Simulation summary

Crystal	Space group	System	Method	Remark	Result
3C-carborundum	#216	Zr substituting for C, charge state +2, Zr relaxed off-center, resembling an interstitial–vacancy pair	r2SCAN + T-matrix	not checked against measurements; the defect's scattering is probably a little low; a weak resonance can come from the cell's size	resonant phonon-scattering frequency 5.0 THz
free-standing (001) slab of tetragonal (P42/nmc) HfO2 with 6 cation layers	-	1 O replaced with 1 NH per face per 25 Å² surface unit cell, indices based on a 3.6 × 3.6 × 5.2 Å unit cell	one-shot HSE06 on r2SCAN+rVV10 orbitals and geometries	not checked against measurements; it may have no barrier to the lower form; sensitive to the arrangement of H; only metastable; the k-mesh can miss a band edge	ionisation energy (mean of both faces) 6.42 eV; electron affinity (mean of both faces) 2.03 eV; theoretical band gap (counting any surface states) 4.39 eV
amorphous InGaZnO4 of low density (5.24 g/cm³)	-	O atom (neighbours Ga at 1.83 Å (which has 4 O), Ga at 1.89 Å (4 O), Zn at 1.94 Å (4 O)), defect-free, quenched sample 4, 1 eV broadening, energy scale calibrated to ZnO's measured peak	LAK with a full core hole on r2SCAN geometries	such values missed their lab check; a learned potential made the glass	onset of the O K-edge absorption (where the cross-section reaches 0.25 Mb) 532.67 eV; centroid of the O K-edge absorption (over 528 to 548 eV) 538.69 eV; peak energy of the O K-edge absorption (the only peak) 536.2 eV
gas-phase dissociative ionization e⁻ + Si(OMe)3 → Si(OMe)2 + OCH3⁺ (rearranged) + 2 e⁻	-	-	ωB97M-V//ωB97X-D3(BJ)	not checked against measurements	thermochemical threshold energy at 0 K 9.77 eV
amorphous SiO2 (low density)	-	one CO2 molecule, most stable location in one simulation box, center-to-nearest-atom distance in undisturbed glass: 2.85 Å, shortest contact: C···O 2.86 Å	PBE0-D3(BJ) on r2SCAN+rVV10 geometries	not checked against measurements; the glass is a bond-switching model	solution energy (from the free gas, negative if bound) -0.42 eV
adsorbed H atom on the Mo(110) surface	-	hydrogen coverage of 1.8 nm⁻², most stable position	BEEF-vdW on rescaled rev-vdW-DF2 geometries	the same calculation in rev-vdW-DF2 missed its lab check on pure metals	adsorption energy (H taken from gaseous ½ H2, negative if exothermic) -0.56 eV
elementary step cyclo[C(CH2CH3)CH(O)CHCHCHCH]* → cyclo[C(CH2CH2)CH(O)CHCHCHCH]* + H* on the Ru(10-15) surface	-	-	optB88-vdW//rev-vdW-DF2	the same calculation in rev-vdW-DF2 missed its lab check	activation barrier from the adsorbed reactant 0.53 eV
free pair of neutral technetium and ruthenium atoms	-	lowest-energy electronic solution found, classical scattering integral over the repulsive part of the pair potential, energy as ECM	scalar-relativistic PBE0	not checked against measurements	momentum-transfer cross section (at 100 eV) 4.37 Å²; momentum-transfer cross section (at 300 eV) 2.98 Å²; momentum-transfer cross section (at 1000 eV) 1.77 Å²; momentum-transfer cross section (at 3000 eV) 0.955 Å²
Si(111) covered by 1 ML H (one per top Si atom)	-	etch step (*Si)SiCl3 + HF(g) + H2O(g) → *SiH + H2O(g) + SiCl3F(g) (HF breaking the last Si-Si back bond, with H2O as the proton's relay), in-plane supercell area: 1.15 nm2	ωB97M-V//r2SCAN+rVV10 with a CCSD(T) cluster correction	r2SCAN+rVV10 missed its lab check on barriers; a higher saddle may lie on the way; the saddle covers only a later part of the step; the saddle covers only part of the step	reverse barrier (from the adsorbed products) 2.98 eV
single Ru adatom on the Cu(100) surface whose outermost layer is one-quarter Ga	-	-	GGA-PBEsol	not checked against measurements; the added element's arrangement is assumed	hopping diffusion barrier in the easiest direction 0.954 eV; barrier for exchange with a surface atom 0.449 eV
gaseous Ta(NtBu)Br3⁺	-	doublet, cation of: tribromo(tert-butylimido)tantalum	ωB97X-D3(BJ)	-	zero-point energy 3.499 eV
Al(CH3)ClF* → AlClF* + CH3* on Al/Ir-terminated IrAl(110)	-	-	optB88-vdW//rev-vdW-DF2	this method puts whole depositions too far uphill	reaction energy (each species adsorbed separately) -0.08 eV
the gas-phase dissociative ionization e⁻ + AlMe2(NiPr2) → AlMe2⁺ + NiPr2 + 2 e⁻	-	-	PBE0-D3(BJ)//ωB97X-D3(BJ)	not checked against measurements	thermochemical threshold energy at 0 K 9.96 eV
gaseous SiFClBr⁻	-	singlet, anion of: bromochlorofluorosilyl radical	ωB97X-D3(BJ)	-	Si-F distance 1.653 Å; Si-Cl distance 2.201 Å; Si-Br distance 2.406 Å; Br-Si-Cl angle 97 degrees; Br-Si-F angle 96 degrees; Cl-Si-F angle 97 degrees
amorphous InGaZnO_x (In/Ga/Zn molar ratio 1/1/4)	-	O atom (neighbours Zn at 1.92 Å (which has 4 O), Zn at 2.00 Å (4 O), Zn at 2.01 Å (4 O), Zn at 2.05 Å (4 O); 2.42 Å from the defect) at an O vacancy (charge +2; the missing O was bonded to 1 Ga and 3 Zn; nearest metals Zn at 2.2 Å, Zn at 2.4 Å, Ga at 2.4 Å, Zn at 2.6 Å and Ga at 3.1 Å), smeared by 1 eV, energy axis anchored to the peak position measured for ZnO	r2SCAN with half a core hole	not checked against measurements; a learned potential made the glass	peak cross-section of the O K-edge absorption (1st of 5 peaks) 1.16 Mb; peak cross-section of the O K-edge absorption (2nd of 5 peaks) 1.09 Mb; peak cross-section of the O K-edge absorption (3rd of 5 peaks) 0.97 Mb; peak cross-section of the O K-edge absorption (4th of 5 peaks) 0.50 Mb; peak cross-section of the O K-edge absorption (5th of 5 peaks) 0.50 Mb
BF3 on the hydroxylated (111) surface of cubic bixbyite Y2O3, 3.1 bridging OH nm⁻²	-	adsorbed as the whole molecule, 0.52 per square nanometre	r2SCAN+rVV10	-	net Bader charge on the adsorbate -0.10 e; vacuum level shift on adsorption 0.54 eV
cubic nickel monoaluminide	#221	Hf substituting for Al	r²SCAN	-	relaxation volume (216-site supercell) 9.7 Å³; distance from the defect atom to the nearest Ni atom 2.55 Å; Bader charge of the Hf defect atom 1.49 e
wurtzite GaN with Li on 4.17% of the cation sites and Ti on 8.33% of the cation sites	-	stress-free, one quasi-random Ga42Ti4Li2N48 cell	DFT-LDA	not checked against measurements	longitudinal sound speed along c at open circuit 7.84 km/s
wurtzite AlN alloyed with Dy at 4.17% of the cation sites	-	unstressed, one Al46Dy2N48 SQS, uniform polarity inversion across the flat-layer hexagonal state	GGA-PBEsol	not checked against measurements	switching barrier 192.3 meV per formula unit; energy of the reversed state relative to the start, with the dopants left in place 0.0 meV per formula unit; spontaneous polarization (half the charge switched along c) 130.6 μC/cm²
cubic diamond (carbon)	-	divacancy (V2) (v_C–v_C), lowest-energy structure taken separately for each charge	HSE	-	lowest principal value of the elastic dipole (positive if it expands the crystal) (charge -2, Fermi level at the valence band top) -2.6 eV; middle principal value of the elastic dipole (positive if it expands the crystal) (charge -2, Fermi level at the valence band top) 1.0 eV; highest principal value of the elastic dipole (positive if it expands the crystal) (charge -2, Fermi level at the valence band top) 1.0 eV
c-diindium trioxide	-	H-vacancy pair (H_i–v_In), charge -1, spin 1/2, on the In site with 6 O at a mean 2.19 Å, about C1 symmetry, nucleus: In with 6 O at 2.13 to 2.25 Å, 2.25 Å from the atom with the most spin	PBEsol on HSE06 geometries	this charge is never the stable one	quadrupole coupling eQVzz/h of ¹¹⁵In 132 MHz; net spin on the atom (in its Voronoi cell) -0.005 electrons
F/Ge(100), coverage 15.6 F nm⁻², adsorbed on the clean p(2×2) buckled-dimer reconstruction	-	in-plane supercell area: 1.28 nm2	r2SCAN+rVV10	a rebuilt layer, which a real surface needn't reach; this method missed its lab check on level shifts	highest occupied level of the slab (relative to vacuum) -7.71 eV; lowest unoccupied level of the slab (relative to vacuum) -6.24 eV
monoclinic hafnium zirconate	#4	interstitial As, chemically ordered alloy	HSE	a lower state may be missing; the guest may have taken a host atom's site; this method missed its lab check	lowest stable charge -3 e
β-Si3N4(0001) surface terminated with 6.0 NH2 and 6.0 NH per nm²	-	band of the N-H stretch of hydrogen-bonded NH bonded to two Si (2 modes per cell) at the reacting site after the step N-H* + SiMe2(NMe2)2 → N-SiMe2(NMe2)* + HNMe2, slab model with a cell area of 1.5 nm²	r2SCAN+rVV10	not checked against measurements; the product may have lower forms	infrared intensity (per cell, field normal to the surface) 52 km/mol